First-principles data

## SnSe2(0 0 1) surface in No. 227, 11.1 Å film
PBEsol+D3(BJ) results
CBM depth below vacuum: 5.29 eV
measured: SnSe2 (P-3m1): electron affinity = 5.18 eV (n-type)

## AuLaO2 in No. 166
PBE+U results
calculated largest energy gap near the Fermi level: 2.564 eV
calculated gap between the highest occupied and lowest unoccupied levels: 2.564 eV